formula, symmetry, case, theory, remark, overall ΔE per removed atom [eV]
fluorinated (-111)-oriented slab of monoclinic HfO2 with 18.3 × 10¹⁴ fluorine atoms per cm², -, "reaction Hf* + 4 F* + 2 N2H4(g) → Hf vacancy + HfF4(N2H4)2(g) at a top Hf atom (originally bonded to 6 F; already out on the surface, 6.3 Å from its lattice site), rebuilt surface, 1.31 nm² simulation cell", rev-vdW-DF2//r²SCAN+rVV10, "not checked against measurements; the surface has many rebuilt forms, and lower ones may exist; the surface is metastable, as it has a lower form", -0.05
(11-20) surface of α-AlF3, -, "reaction Al* + 3 F* + Zn(C2H5)2(g) → Al vacancy + AlF2(C2H5)(g) + ZnF(C2H5)(g) at a top Al atom (originally bonded to 5 F), periodic surface cell, 1.39 nm² in area", RPBE//r²SCAN+rVV10, r2SCAN+rVV10 missed its lab check on which materials etch, 2.70
solid GaF3, R-3c, etch reaction GaF3(s) + 2 H2(g) → GaH2F(g) + 2 HF(g), HSE06-D3(BJ)//r²SCAN+rVV10, only r2SCAN+rVV10 has a lab check's verdict, 3.30